DFT results

[r2SCAN] PdCs2C2 (#164): Bader partial charge averaged over Cs sites = 0.76 e, Bader partial charge averaged over Pd sites = -0.26 e, Bader partial charge averaged over C sites = -0.64 e
[r2SCAN+rVV10] C13H11ClO3S (#2): Bader partial charge averaged over C sites = 0.02 e, Bader partial charge averaged over H sites = 0.07 e, Bader partial charge averaged over O sites = -1.33 e, Bader partial charge averaged over S sites = 3.20 e, Bader partial charge averaged over Cl sites = -0.23 e
[r2SCAN] BiGaCrO6 (P42nm): Bader partial charge averaged over Bi sites = 2.63 e, Bader partial charge averaged over Ga sites = 2.05 e, Bader partial charge averaged over Cr sites = 2.12 e, Bader partial charge averaged over O sites = -1.13 e
[r2SCAN] SnIn3Pd4 (#229): Bader partial charge averaged over Pd sites = -0.58 e, Bader partial charge averaged over In sites = 0.61 e, Bader partial charge averaged over Sn sites = 0.48 e
[r2SCAN] InIrY4 (#216): Bader partial charge averaged over Y sites = 1.20 e, Bader partial charge averaged over Ir sites = -3.00 e, Bader partial charge averaged over In sites = -1.71 e
[r2SCAN+rVV10] AlLaBa2S5 (#36): Bader partial charge averaged over Ba sites = 1.49 e, Bader partial charge averaged over La sites = 1.89 e, Bader partial charge averaged over Al sites = 2.31 e, Bader partial charge averaged over S sites = -1.44 e
[r2SCAN] OsNpPN (#129): Bader partial charge averaged over Np sites = 2.06 e, Bader partial charge averaged over Os sites = -0.24 e, Bader partial charge averaged over P sites = -0.35 e, Bader partial charge averaged over N sites = -1.46 e
[r2SCAN] PdSrBaSi3 (#69): Bader partial charge averaged over Ba sites = 1.22 e, Bader partial charge averaged over Sr sites = 1.42 e, Bader partial charge averaged over Pd sites = -1.04 e, Bader partial charge averaged over Si sites = -0.53 e
[r2SCAN] SrCa2MoN4 (Pbca): Bader partial charge averaged over Sr sites = 1.52 e, Bader partial charge averaged over Ca sites = 1.49 e, Bader partial charge averaged over Mo sites = 2.05 e, Bader partial charge averaged over N sites = -1.64 e
[r2SCAN+rVV10] Nd2BC (#12): Bader partial charge averaged over Nd sites = 1.16 e, Bader partial charge averaged over B sites = 0.00 e, Bader partial charge averaged over C sites = -2.32 e
[r2SCAN] Sc3CoAg (Fmmm): Bader partial charge averaged over Sc sites = 1.36 e, Bader partial charge averaged over Co sites = -2.41 e, Bader partial charge averaged over Ag sites = -1.66 e
[r2SCAN+rVV10] BiTl3Sb2Te6 (#12): Bader partial charge averaged over Tl sites = 0.43 e, Bader partial charge averaged over Bi sites = 0.81 e, Bader partial charge averaged over Sb sites = 0.66 e, Bader partial charge averaged over Te sites = -0.57 e
[r2SCAN] Zn2PdMg3Y3 (#189): Bader partial charge averaged over Y sites = 1.52 e, Bader partial charge averaged over Mg sites = 1.28 e, Bader partial charge averaged over Pd sites = -3.43 e, Bader partial charge averaged over Zn sites = -2.48 e
[r2SCAN] Mg2Ag2Au (C2/m): Bader partial charge averaged over Mg sites = 1.56 e, Bader partial charge averaged over Ag sites = -0.78 e, Bader partial charge averaged over Au sites = -1.56 e
[r2SCAN+rVV10] C8H16CuIN2 (C2221): Bader partial charge averaged over N sites = -1.10 e, Bader partial charge averaged over H sites = 0.06 e, Bader partial charge averaged over Cu sites = 0.46 e, Bader partial charge averaged over C sites = 0.16 e, Bader partial charge averaged over I sites = -0.53 e
[r2SCAN] Al3W4Sc2C3 i-MAX phase (#15): Bader partial charge averaged over Sc sites = 1.58 e, Bader partial charge averaged over W sites = 0.05 e, Bader partial charge averaged over Al sites = 0.59 e, Bader partial charge averaged over C sites = -1.70 e
[r2SCAN] IrLaSr2 (#156): Bader partial charge averaged over Sr sites = 0.60 e, Bader partial charge averaged over La sites = 0.85 e, Bader partial charge averaged over Ir sites = -2.05 e
[r2SCAN] Ag2InAl (Pmm2): Bader partial charge averaged over Ag sites = -0.41 e, Bader partial charge averaged over In sites = 0.12 e, Bader partial charge averaged over Al sites = 0.71 e
[r2SCAN+U+rVV10] MnCuK2Br6 (#87): Bader partial charge averaged over K sites = 0.87 e, Bader partial charge averaged over Cu sites = 0.82 e, Bader partial charge averaged over Mn sites = 1.36 e, Bader partial charge averaged over Br sites = -0.65 e
[r2SCAN] Ba4Ru3TaO12 (R-3m): Bader partial charge averaged over Ba sites = 1.62 e, Bader partial charge averaged over Ru sites = 1.64 e, Bader partial charge averaged over Ta sites = 2.94 e, Bader partial charge averaged over O sites = -1.20 e
[r2SCAN] AlCo2ScY (#44): Bader partial charge averaged over Y sites = 1.49 e, Bader partial charge averaged over Sc sites = 1.47 e, Bader partial charge averaged over Co sites = -1.71 e, Bader partial charge averaged over Al sites = 0.47 e
[r2SCAN+U] Fe2SrF6 (#12): Bader partial charge averaged over Sr sites = 1.75 e, Bader partial charge averaged over Fe sites = 1.59 e, Bader partial charge averaged over F sites = -0.82 e
[r2SCAN] Al5Co2 (#194): Bader partial charge averaged over Co sites = -4.02 e, Bader partial charge averaged over Al sites = 1.61 e
[r2SCAN] Zn2Pd8Zr (#12): Bader partial charge averaged over Zr sites = 1.83 e, Bader partial charge averaged over Pd sites = -0.36 e, Bader partial charge averaged over Zn sites = 0.51 e